formula & symmetry & case & experiment & theory & remark & result \\
\hline
the reaction Ru(PhEt)(chd)* + O* → Ru(cyclo[C(CHCH3)CHCHCHCHCH])(chd)* + OH* on Ru(0001) & - & PhEt: ethylbenzene, chd: 1,3-cyclohexadiene & - & optB88-vdW//rev-vdW-DF2 & the same calculation in rev-vdW-DF2 missed its lab check & E$_a$ relative to separately adsorbed reactants 1.46 eV \\
a-InGaZnO (In:Ga:Zn = 2:1:2) & - & Ga atom (neighbours O at 1.84, 1.85 and 1.89 Å; nearest metal Zn at 3.12 Å; 1.8 Å from the defect) with the most spin in its sphere at an O vacancy (charge +1; the missing O was bonded to 2 In, 1 Ga and 1 Zn; nearest metals Ga at 1.8 Å, Zn at 1.9 Å, In at 2.7 Å, In at 2.8 Å and Zn at 3.3 Å) & - & LAK on r²SCAN geometries & a learned potential made the glass; this form is never the stable one in HSE06 & atomic s spin population ρ$_s$ in the PAW sphere 0.047 electrons; p contribution to the atom's net spin in its projector augmented-wave (PAW) sphere 0.060 electrons; d spin density integrated over the atom's PAW sphere 0.011 electrons \\
O vacancy with added H near the amorphous SiO$_2$/amorphous InGaZnO$_4$ interface & - & 0.7 angstroms inside the InGaZnO$_4$ (amorphous) from interface 2 & - & hybrid DFT (HSE06) & one site in one model; a lower structure may be missing; the passivant doesn't stay bonded at the defect; includes a wider rearrangement of the stack; its depth differs with its charge; not checked against measurements & reaction energy for defect passivation using H$_2$ molecules as source or sink of atoms, Fermi level at the middle of the amorphous InGaZnO$_4$ band gap (exothermic negative) -1.78 eV \\
H$_2$S/α-quartz SiO$_2$(0001), geminal silanol density 9.7 nm⁻² & - & non-dissociative adsorption, θ = 0.70 nm⁻² & - & r²SCAN+rVV10 & this method missed its lab check & adsorption energy, defined as E(adsorbate/surface) − E(surface) − E(free adsorbate) -0.27 eV \\
the aqueous cleavage of the In-P bond of In(OH)2(H2O)-PH2 (a cluster model of InP) by HCl & - & 3 further explicit waters, etchant at 1 mol/L, its parts already together, a path on which the metal first binds the new group & - & ωB97M-V/SMD//B3LYP-D4 & this method missed its lab check; includes the metal's uptake of water; the metal may hold too few waters & ΔE$_{elec}$ of the reactant complex vs. separated reactants -120.7 kJ mol⁻¹; ΔE$_{elec}$ of TS1 (In-Cl formation) vs. separated reactants -109.4 kJ mol⁻¹; ΔE$_{elec}$(separated reactants → IM1, bond unbroken, new metal-bound group other than H2O) -136.7 kJ mol⁻¹; electronic energy of the hydrogen-transfer transition state (TS2) referenced to the infinitely separated reactants -36.8 kJ mol⁻¹; IM2 electronic energy vs. isolated reactants (non-water ligand added to metal, target bond unbroken) -100.9 kJ mol⁻¹; electronic energy of TS3 (In-P bond cleavage) relative to the separated reactants -93.9 kJ mol⁻¹ \\
gas-phase ion-pair formation e⁻ + IrCp(C2H4) → IrCp⁻ + C2H4⁺ + e⁻ & - & - & - & ωB97M-V//ωB97X-D3(BJ) & not checked against measurements & 0 K thermochemical threshold energy 11.99 eV \\
the reaction Ru(tmm)(CO)3(g) + 4 SiH2I2(g) → RuSi(s) + SiI4(g) + 2 C2H4(g) + 2 SiI2(g) + 3 CO(g) + 3 H2(g) & - & tmm: trimethylenemethane & - & rev-vdW-DF2 & this method missed its lab check, putting depositions too far uphill & ZPE-uncorrected reaction energy (electronic energies only) 3.80 eV; reaction Gibbs energy at 200 °C with all gaseous species at partial pressures of 1 bar -0.37 eV; reaction Gibbs energy at 300 °C with all gaseous species at partial pressures of 1 bar -1.18 eV; reaction Gibbs energy at 400 °C with all gaseous species at partial pressures of 1 bar -1.99 eV \\
2H-WSe$_2$ & - & substitutional Zn on the W site & - & hybrid DFT (HSE06) & - & zero-phonon line for hole capture in charge state -2 1.15 eV; relaxation energy E$_{rel}$ (hole capture, initial charge -2) 0.04 eV; PL band maximum ħω_max for radiative capture of a VBM hole in charge state -2 1.12 eV; emission FWHM at 300 K for hole capture in charge state -2 0.10 eV \\
Ta & #229 & dissolved Na & - & DFT (r2SCAN) & this method missed its lab check on differences between solutes & equilibrium E$_a$ for diffusion via vacancies, from the ground-state site 3.48 eV \\
the reaction Rh(cod)(Cp)* → Rh(Cp)* + cod* on Rh(111) precovered with 3.8 NH per nm² & - & 1.57 nm² cell, cod: 1,5-cyclooctadiene & - & optB88-vdW//rev-vdW-DF2 & the same calculation in rev-vdW-DF2 missed its lab check on clean surfaces' barriers; DFT didn't follow the whole path; it binds differently on the clean surface; the clean surface's value is doubtful & transition-state energy relative to that on the clean surface, both referenced to the gas phase 0.69 eV \\
InGaZnO$_4$ in a low-density amorphous state at 5.24 g/cm³ & - & O atom (bonded to 3 Ga; 2.84 Å from the defect) at interstitial H (charge -1; as H on metal; nearest metals Ga at 1.6 Å, Zn at 1.7 Å, In at 3.3 Å, Ga at 3.4 Å and In at 3.4 Å) & - & HSE06 on r²SCAN geometries & such values missed their lab check; a learned potential made the glass; usually not the lowest form at this charge & C_Q (e²qQ/h) of ¹⁷O 5.57 MHz \\
fluorite-type PtSn$_2$ & #225 & - & a = 6.43 Å (fluorite type (C1), 298 K) & RPBE & - & lattice parameter along the a axis 6.604 angstrom \\